Calculated properties

Calculations on ε-FeSi (double counting: fixed, bands: pbesol, kelvin: 600) with PBEsol+DMFT at 600 K with a fixed double counting, paramagnetic yield an energy gap from paramagnetic DMFT of 0.0 eV, a largest long-lived local moment along one axis in paramagnetic DMFT of 0.40 μ_B and a largest equal-time local moment ⟨m_z²⟩^(1/2) from dynamical mean-field theory (DMFT) of 1.66 μ_B. Experiment gives FeSi (ε, B20, P213) a band gap of 0.06 eV.
With r2SCAN meta-GGA, we obtain for a (0001) slab of Ca4Mg3H14 [#189] a surface energy γ of 0.71 J/m².
Calculations on a (100) slab of Pm3TlC [#221] with r²SCAN+rVV10 yield a surface energy γ of 1.14 J/m².
With r²SCAN+rVV10, we obtain for RhInSb2 [#14] a ρ of 8.01 g/cc, an energy relative to competing phases of 97 meV atom⁻¹, a cohesive energy Ec of 3.84 eV/atom and a density of states at the Fermi energy of 0.35 per eV per atom.
Calculations on CoMnF6 [#15] with r²SCAN+U yield a formation enthalpy of -2.45 eV/atom.
Calculations on a (10-11) slab of K3SbSe4 [#161] with r²SCAN+rVV10 yield a surface energy γ of 0.34 J/m².
Calculations on FeScSe3 [P-1] with r²SCAN+rVV10 yield an energy relative to competing phases of 34 meV atom⁻¹.
Calculations on a (101) slab of Nb6WBi [#139] with r2SCAN meta-GGA yield a surface energy γ of 1.84 J/m².
Calculations on a (211) slab of BaWSe4 [#62] with r²SCAN+rVV10 (remark: perhaps lowered by a distortion) yield a surface energy γ of 0.26 J/m².
With r²SCAN+rVV10, we obtain for LaGeO2(PO4) [#2] a ρ of 5.56 g/cc, an energy relative to competing phases of 81 meV atom⁻¹ and a cohesive energy Ec of 6.00 eV/atom.
With r2SCAN meta-GGA, we obtain for Co3Cu5 [#166] a bulk modulus B0 of 176 GPa.
With r2SCAN meta-GGA, we obtain for Ga2ReN3 [#8] a magnetic moment per atom of 0.00 μB per atom.